We ran r²SCAN on a Hf atom (bonded to 1 N at 2.06 Å and 5 O at 2.09 to 2.41 Å; bonded to the added N; 2.9 Å into the monoclinic HfO2(001) from the electrode's outer plane) at N on O's site (1.7 Å into the monoclinic HfO2(001) from the electrode's outer plane) in a stack of Ti3AlC(001)/m-HfO2(001)/Ti3AlC(001) stack (remark: one small model of the interface; atoms move off their sites; the stack's own moments are left out) and found that its Bader partial charge q of hafnium (ground state) is 2.39 e and its number of extra electrons on the core-ionised atom in bands within approximately 1 eV of the Fermi level is 0.58. We ran r2SCAN+rVV10 on a free-standing rutile (P42/mnm) TiO2(110) slab with 6 cation layers (2×1 cell, bare, doped with 2 Gd for Ti and 1 O vacancy per 38 Å² cell, dopants in the outermost cation layer) (remark: not checked against measurements; includes a lasting rearrangement of the host) and found that its average effective coordination number (ECN) of gadolinium atoms is 6.2, its mean distance from Gd to its bonded neighbours is 2.304 angstrom, its average Bader charge of Gd is 2.12 e, its minimum Gd–Gd separation is 3.18 angstrom, its minimum distance between Gd and the oxygen vacancy is 1.47 angstrom and its average bond vector change in regions remote from the dopants is 0.03 angstrom. We ran HSE06 on a Tc-for-Si substitution in β-Si3N4 (net spin 2 μB at charge -3 and 3 μB at charge -4, in a metastable form at charge -3) (remark: one charge is never the lowest (negative U); an unsure charge correction) and found that its ε(3-/4-) − E_v is 3.73 eV and its E_c − ε(3-/4-) is 2.03 eV. When the aqueous oxidation of the Si-Si bond of SiHF-Si on an edge of a ten-atom cage cut from silicon and capped with H, as on a (100) face (a cluster model of silicon) by ClO⁻ (3 further explicit waters, etchant at 1 mol/L, multistep oxidation) is calculated with PBE0-D3(BJ)/SMD//B3LYP-D4 (remark: this method missed its lab check), the reactant-complex free energy at 25 °C, referenced to the free reactants is 36.5 kJ mol⁻¹, the Gibbs free energy change at 25 °C from the separated reactants to transition state 1 (Si-O bond-forming step) is 44.9 kJ mol⁻¹, the relative Gibbs energy of the intermediate adduct (25 °C, separated reactants taken as zero) is 2.8 kJ mol⁻¹, the Gibbs energy of the second transition state relative to the separated reactants (Si-O forms, Si-Si breaks and O-Cl breaks, 25 °C) is 20.2 kJ/mol and the Gibbs free energy of the product complex relative to the separated reactants at 25 °C is -431.6 kJ mol⁻¹.